* gaseous MoO2(acac)⁺, cation of: (acetylacetonato)dioxomolybdenum: ωB97M-V//ωB97X-D3(BJ) lowest-energy spin multiplicity 1
* gaseous Ge(O)Me⁺, cation of: methyloxogermanium: ωB97M-V//ωB97X-D3(BJ) lowest-energy spin multiplicity 1
* gaseous SiF(NCO), name: fluoro(isocyanato)silicon: ωB97M-V//ωB97X-D3(BJ) lowest-energy spin multiplicity 1
* gaseous NiO2, name: nickel dioxide: ωB97M-V//ωB97X-D3(BJ) (remark: a ground state's spin is unsure) lowest-energy spin multiplicity 5
* gaseous YH2⁻, anion of: yttrium dihydride: ωB97M-V//ωB97X-D3(BJ) lowest-energy spin multiplicity 1
* gaseous P(CF3)2⁺, rearranged, cation of: bis(trifluoromethyl)phosphorus: ωB97M-V//ωB97X-D3(BJ) lowest-energy spin multiplicity 1
* gaseous GaH(OMe)⁻, anion of: hydrido(methoxo)gallium: ωB97M-V//ωB97X-D3(BJ) lowest-energy spin multiplicity 1
* gaseous SO2(OH)⁺, cation of: hydroxodioxosulfur: ωB97M-V//ωB97X-D3(BJ) lowest-energy spin multiplicity 1
* gaseous CrF3⁺, cation of: chromium trifluoride: ωB97M-V//ωB97X-D3(BJ) lowest-energy spin multiplicity 3
* gaseous W(OMe)3⁻, anion of: trimethoxotungsten: ωB97M-V//ωB97X-D3(BJ) lowest-energy spin multiplicity 3
* gaseous TaCl4⁻, anion of: tantalum tetrachloride: ωB97M-V//ωB97X-D3(BJ) (remark: a ground state's spin is unsure) lowest-energy spin multiplicity 3
* gaseous Cu(NH2): ωB97M-V//PBE0-D3(BJ) spin multiplicity 2S+1 of the electronic ground state 1
* gaseous Mo(O)HBr2: ωB97M-V//PBE0-D3(BJ) spin multiplicity 2S+1 of the electronic ground state 2
* gaseous Mo(CO)5(SMe2): ωB97M-V//PBE0-D3(BJ) spin multiplicity 2S+1 of the electronic ground state 1
* gaseous PdH(acac)⁺, rearranged, cation of: (acetylacetonato)hydridopalladium: ωB97M-V//ωB97X-D3(BJ) lowest-energy spin multiplicity 2
* gaseous Ir(thd)(CO)⁻, anion of: carbonyl(2,2,6,6-tetramethyl-3,5-heptanedionato)iridium: ωB97M-V//ωB97X-D3(BJ) lowest-energy spin multiplicity 2
* gaseous IrHF⁻, anion of: fluorohydridoiridium: ωB97M-V//ωB97X-D3(BJ) lowest-energy spin multiplicity 3
* gaseous Ta(NEtMe)⁻, anion of: (ethylmethylamido)tantalum: ωB97M-V//ωB97X-D3(BJ) lowest-energy spin multiplicity 4
* gaseous Mo(Me-amd)2, name: bis(N,N'-dimethylacetamidinato)molybdenum: ωB97M-V//ωB97X-D3(BJ) lowest-energy spin multiplicity 5
* gaseous BMeCl⁻, anion of: chloro(methyl)boron: ωB97M-V//ωB97X-D3(BJ) lowest-energy spin multiplicity 1
* gaseous FeI(CO)⁻, anion of: carbonyliodoiron: ωB97M-V//ωB97X-D3(BJ) (remark: spin-contaminated) lowest-energy spin multiplicity 3
* gaseous MoO2Cl⁺, cation of: chlorodioxomolybdenum: ωB97M-V//ωB97X-D3(BJ) lowest-energy spin multiplicity 1
* gaseous MoCpI(CO)2: ωB97M-V//ωB97X-D3(BJ) 2S+1 (ground state) 1
* gaseous Si(NH2)(OMe), name: amido(methoxo)silicon: ωB97M-V//ωB97X-D3(BJ) lowest-energy spin multiplicity 1